InAs/AlAs0.25Sb0.75 on InAs(001) by HSE06 with spin–orbit coupling → electron barrier from the first layer into the second 1.22 eV, hole barrier from the first layer into the second -0.107 eV, calculated first layer's gap 0.300 eV, calculated second layer's gap 1.41 eV
junction between AlP and Ga0.4375Al0.5625As on a (001) GaAs substrate by HSE06 with spin–orbit coupling → electron barrier from the first layer into the second 0.676 eV, hole barrier from the first layer into the second -0.606 eV, calculated first layer's gap 1.89 eV, calculated second layer's gap 1.96 eV
junction between Ga0.25In0.75As and Al0.6875Ga0.3125As0.75Sb0.25 on a (001) In0.25Al0.75As substrate by HSE06 with spin–orbit coupling → electron barrier from the first layer into the second 0.979 eV, hole barrier from the first layer into the second 0.195 eV, calculated first layer's gap 0.468 eV, calculated second layer's gap 1.64 eV
In0.875Ga0.125As/In0.5Al0.375Ga0.125As on In0.625Al0.375As(001) by HSE06 with spin–orbit coupling → electron barrier from the first layer into the second 0.503 eV, hole barrier from the first layer into the second 0.251 eV, calculated first layer's gap 0.362 eV, calculated second layer's gap 1.12 eV
junction between Sn0.0625Ge0.9375 and Ge0.375Si0.625 on a (001) Si0.125Ge0.875 substrate by HSE06 with spin–orbit coupling (remark: a layer has next to no gap) → electron barrier from the first layer into the second -0.393 eV, calculated second layer's gap 0.685 eV
junction between Cd0.4375Zn0.5625Se and Zn0.5625Cd0.3125Mg0.125Se on a (001) InP substrate by HSE06 with spin–orbit coupling → electron barrier from the first layer into the second 0.138 eV, hole barrier from the first layer into the second 0.0817 eV, calculated first layer's gap 1.78 eV, calculated second layer's gap 2.00 eV
junction between Ga0.625In0.375N and Al0.875In0.125N on a (0001) ZnO substrate by HSE06 with spin–orbit coupling → electron barrier from the first layer into the second 1.55 eV, calculated first layer's gap 1.87 eV, calculated second layer's gap 4.15 eV
junction between Ga0.9375Al0.0625As and In0.4375Ga0.5625As0.3125P0.6875 on a (001) GaAs substrate by HSE06 with spin–orbit coupling → electron barrier from the first layer into the second -0.00308 eV, hole barrier from the first layer into the second 0.195 eV, calculated first layer's gap 1.37 eV, calculated second layer's gap 1.57 eV
In0.5Ga0.5As/In0.1875Al0.0625Ga0.75As on In0.25Al0.75As(001) by HSE06 with spin–orbit coupling → electron barrier from the first layer into the second 0.171 eV, hole barrier from the first layer into the second 0.0875 eV, calculated first layer's gap 0.727 eV, calculated second layer's gap 0.985 eV
junction between Cd0.3125Hg0.6875Te and Mg0.25Cd0.75Te on a (001) CdTe substrate by HSE06 with spin–orbit coupling → electron barrier from the first layer into the second 1.05 eV, hole barrier from the first layer into the second 0.485 eV, calculated first layer's gap 0.105 eV, calculated second layer's gap 1.64 eV
junction between Ge and Sn0.0625Si0.9375 on a (001) Si substrate by HSE06 with spin–orbit coupling → electron barrier from the first layer into the second -0.417 eV, hole barrier from the first layer into the second 0.808 eV, calculated first layer's gap 0.455 eV, calculated second layer's gap 0.846 eV
In0.25Ga0.75As0.3125P0.6875/In0.25Al0.75P on In0.25Al0.75P(001) by HSE06 with spin–orbit coupling → electron barrier from the first layer into the second -0.262 eV, hole barrier from the first layer into the second 0.637 eV, calculated first layer's gap 1.82 eV, calculated second layer's gap 2.20 eV
junction between Al0.8125Ga0.1875As0.3125P0.6875 and ZnSe0.75S0.25 on a (110) GaAs0.6875P0.3125 substrate by HSE06 with spin–orbit coupling (remark: this method failed a lab check: barrier for electrons) → electron barrier from the first layer into the second -0.0336 eV
junction between In0.3125Ga0.6875As0.8125Sb0.1875 and Al0.5625Ga0.4375As0.4375Sb0.5625 on a (001) InP substrate by HSE06 with spin–orbit coupling → electron barrier from the first layer into the second 0.945 eV, hole barrier from the first layer into the second -0.00918 eV, calculated first layer's gap 0.513 eV, calculated second layer's gap 1.45 eV
junction between In0.4375Ga0.5625As0.9375P0.0625 and Ga0.5Al0.5As on a (001) GaAs substrate by HSE06 with spin–orbit coupling → electron barrier from the first layer into the second 0.686 eV, hole barrier from the first layer into the second 0.401 eV, calculated first layer's gap 0.868 eV, calculated second layer's gap 1.96 eV
junction between CdSe and Mg0.3125Cd0.6875Se on a (001) Zn0.125Cd0.875Se substrate by HSE06 with spin–orbit coupling → electron barrier from the first layer into the second 0.342 eV, hole barrier from the first layer into the second 0.239 eV, calculated first layer's gap 1.37 eV, calculated second layer's gap 1.96 eV
In0.375Al0.625P0.9375Sb0.0625/Ge on GaAs(110) by HSE06 with spin–orbit coupling (remark: this method failed a lab check: barrier for electrons) → electron barrier from the first layer into the second -0.0781 eV
junction between Ga0.9375In0.0625As and AlP on a (001) GaAs0.1875P0.8125 substrate by HSE06 with spin–orbit coupling → electron barrier from the first layer into the second -0.403 eV, hole barrier from the first layer into the second 1.32 eV, calculated first layer's gap 1.31 eV, calculated second layer's gap 2.23 eV
Si0.28125Ge0.71875/Si0.71875Ge0.28125 on Si0.75Ge0.25(001) by HSE06 with spin–orbit coupling → electron barrier from the first layer into the second -0.190 eV, hole barrier from the first layer into the second 0.455 eV, calculated first layer's gap 0.750 eV, calculated second layer's gap 1.02 eV
junction between CdTe and Mg0.75Cd0.25Te on a (001) CdTe substrate by HSE06 with spin–orbit coupling → electron barrier from the first layer into the second 0.685 eV, hole barrier from the first layer into the second 0.477 eV, calculated first layer's gap 1.27 eV, calculated second layer's gap 2.43 eV
junction between Ga0.1875In0.8125As and Al0.5625Ga0.4375As0.5Sb0.5 on a (001) InP substrate by HSE06 with spin–orbit coupling → electron barrier from the first layer into the second 1.16 eV, hole barrier from the first layer into the second -0.0578 eV, calculated first layer's gap 0.421 eV, calculated second layer's gap 1.53 eV
junction between Ga0.3125In0.6875As and In0.6875Al0.3125As0.875Sb0.125 on a (001) In0.75Al0.25As substrate by HSE06 with spin–orbit coupling → electron barrier from the first layer into the second 0.348 eV, hole barrier from the first layer into the second 0.000939 eV, calculated first layer's gap 0.405 eV, calculated second layer's gap 0.754 eV
Sr0.5Ca0.5SnO3/PbTiO3 on SrTiO3(001) by a dielectric-dependent hybrid with spin–orbit coupling (remark: this method failed a lab check: barrier for electrons) → electron barrier from the first layer into the second -0.680 eV
junction between Ga0.375Al0.625N and Ga0.125Al0.875N on a (0001) Ga0.375Al0.625N substrate by HSE06 with spin–orbit coupling → electron barrier from the first layer into the second 0.373 eV, calculated first layer's gap 4.61 eV, calculated second layer's gap 5.13 eV
junction between In0.1875Al0.125Ga0.6875As and Al0.25Ga0.75As0.625Sb0.375 on a (001) GaAs substrate by HSE06 with spin–orbit coupling → electron barrier from the first layer into the second 0.368 eV, hole barrier from the first layer into the second -0.417 eV, calculated first layer's gap 1.23 eV, calculated second layer's gap 1.18 eV
In0.875Ga0.125As0.4375P0.5625/In0.3125Al0.6875As0.9375P0.0625 on InP(001) by HSE06 with spin–orbit coupling → electron barrier from the first layer into the second 0.711 eV, hole barrier from the first layer into the second 0.0816 eV, calculated first layer's gap 0.939 eV, calculated second layer's gap 1.73 eV
junction between β-Ga2O3 and β-In0.5Al0.5GaO3 on a (010) β-In0.5Al0.5GaO3 substrate by a dielectric-dependent hybrid with spin–orbit coupling → electron barrier from the first layer into the second 0.0196 eV, calculated first layer's gap 4.80 eV, calculated second layer's gap 4.68 eV
junction between Ge and Si on a (110) Si substrate by HSE06 with spin–orbit coupling → electron barrier from the first layer into the second -0.144 eV, hole barrier from the first layer into the second 1.09 eV, calculated first layer's gap 0.173 eV, calculated second layer's gap 1.12 eV; vs expt.: the interface of Ge with Si: valence band offset 0.17 eV (in size, disordered overlayer deposited at room temperature, same for both growth sequences); the interface of Si with Ge: conduction band offset 0.15 eV (Si's edge is the higher, 298 K, n-n heterojunction, Ge grown on cleaved Si, current-voltage)
junction between Cd0.375Zn0.625Se and Cd0.125Mg0.875S0.875Se0.125 on a (001) Zn0.75Cd0.25Se substrate by HSE06 with spin–orbit coupling → electron barrier from the first layer into the second 0.717 eV, hole barrier from the first layer into the second 1.24 eV, calculated first layer's gap 1.84 eV, calculated second layer's gap 3.80 eV
junction between Al0.25In0.75As and In0.3125Al0.6875As0.75P0.25 on a (001) InP substrate by HSE06 with spin–orbit coupling → electron barrier from the first layer into the second 0.584 eV, hole barrier from the first layer into the second 0.253 eV, calculated first layer's gap 0.878 eV, calculated second layer's gap 1.72 eV
junction between Ga0.875Al0.125N and AlN on a (0001) GaN substrate by HSE06 with spin–orbit coupling → electron barrier from the first layer into the second 1.21 eV, calculated first layer's gap 3.47 eV, calculated second layer's gap 5.08 eV
In0.4375Ga0.5625As/Al0.4375Ga0.5625As0.9375Sb0.0625 on GaAs(001) by HSE06 with spin–orbit coupling → electron barrier from the first layer into the second 0.706 eV, hole barrier from the first layer into the second 0.275 eV, calculated first layer's gap 0.784 eV, calculated second layer's gap 1.77 eV